Computed values

Compound & Case & Method & Remark & Change in transition-state energy from the clean surface, with both energies relative to the gas [eV] \\
\hline
MoOCl4* → MoCl4* + O* on Mo(110) precovered with 14.3 Zn/nm² & 1.12 nm² cell & rev-vdW-DF2 & this method missed its lab check on clean surfaces' barriers; only an estimate, as no saddle converged; it binds differently on the clean surface & 5.06 \\